Simulation summary

formula & space group & system & functional & remark & result \\
\hline
orthorhombic aluminium tetraoxycarbide (Al4CO4) & Cmc21 & Cr atom occupying an Al lattice site (site 2 of 3), sublattice concentration 1/24 & WC & - & net spin moment of the cell 3 μB; largest spin moment on one atom 2.682 μB \\
rhombohedral Sc2VAlO6 & R3 & Sn atom occupying a vanadium lattice site, sublattice concentration 1/4 & r2SCAN & - & net spin moment of the cell 7 μB; largest spin moment on one atom 1.799 μB \\
trigonal Ga6N2P3As & P3m1 & Te atom occupying an As lattice site, sublattice concentration 1/4 & HSE06 & doubtful & net spin moment of the cell 0.000 μB; largest spin moment on one atom 0.000 μB \\
orthorhombic Mg5SSe4 & Immm & As atom occupying a S lattice site, sublattice concentration 1/7 & PBEsol & - & net spin moment of the cell 1 μB; largest spin moment on one atom 0.349 μB \\
RbAgZnSe2 & C2/m & Pb substituting for Ag, 1 in 6 & r2SCAN+rVV10 & - & net spin moment of the cell 1 μB; largest spin moment on one atom 0.306 μB \\
chalcopyrite magnesium silicon arsenide & - & Sc atom occupying a Mg lattice site, sublattice concentration 1/16 & r2SCAN+rVV10 & doubtful: the moment doesn't fit the electron count, so bands are partly filled on this k-mesh & net spin moment of the cell 0.750 μB; largest spin moment on one atom 0.368 μB \\
PbTi3O7 & P21/m & Li substituting for Pb, 1 in 4 & PBEsol & doubtful & net spin moment of the cell 0.334 μB; largest spin moment on one atom 0.052 μB \\
rhombohedral strontium hafnium oxide (SrHfO3) & R-3c & neutral Sr-on-Hf antisite defect, supercell of 40 atoms & r2SCAN+D3(BJ) & - & net spin moment of the cell 2 μB; largest spin moment on one atom 0.246 μB \\
tetragonal BaMnRhP2 & I-4m2 & neutral Ba-site vacancy, supercell of 25 atoms & LDA & doubtful & net spin moment of the cell 0.002 μB; largest spin moment on one atom 0.001 μB \\
Bi2Ti4O11 & C2/m & Ge substituting for Bi, 1 in 6 & TM & - & net spin moment of the cell 1 μB; largest spin moment on one atom 0.333 μB \\
alpha-strontium metasilicate & - & Au atom occupying a Si lattice site (site 2 of 2), sublattice concentration 1/6 & PBEsol & - & net spin moment of the cell 1 μB; largest spin moment on one atom 0.302 μB \\
tetragonal CuZnCr4S8 & I-4m2 & neutral S-on-Cr antisite defect, supercell of 28 atoms & HISS & - & net spin moment of the cell 20 μB; largest spin moment on one atom 2.947 μB \\
tetragonal BeCd3Te4 & I-42m & Au atom occupying a Cd lattice site (site 1 of 2), sublattice concentration 1/15 & HSE06 & doubtful & net spin moment of the cell 1 μB \\
wolframite-type magnesium molybdate & P2/c & In atom occupying a Mo lattice site, sublattice concentration 1/4 & PBEsol & - & net spin moment of the cell 3 μB; largest spin moment on one atom 0.647 μB \\
rhombohedral Na4AgI5 & R-3m & neutral I-site vacancy (site 2 of 3), supercell of 30 atoms & PBEsol & doubtful: the moment doesn't fit the electron count, so bands are partly filled on this k-mesh & net spin moment of the cell 0.875 μB; largest spin moment on one atom 0.029 μB \\
trigonal NaCrSe2 & P-3m1 & neutral Na-site vacancy, supercell of 36 atoms & PBEsol & - & net spin moment of the cell 26 μB; largest spin moment on one atom 2.914 μB \\